DFT results

Formula	Case	Method	Remark	¹⁷O quadrupolar coupling constant C_Q [MHz]	EFG asymmetry parameter η
amorphous InGaZnO4 of low density (5.53 g/cm³)	O atom (bonded to 1 In, 1 Ga and 2 Zn; to 1 In, 1 Ga and 1 Zn without the defect; 3.50 Å from the defect) at interstitial H (charge +1; as a hydroxyl; nearest metals Zn at 2.5 Å, In at 2.6 Å, Zn at 2.6 Å, Ga at 2.7 Å and Zn at 2.9 Å)	r2SCAN	such values missed their lab check; a learned potential made the glass; the structure isn't a minimum in HSE06; includes a lasting rearrangement of the glass	-3.13	0.89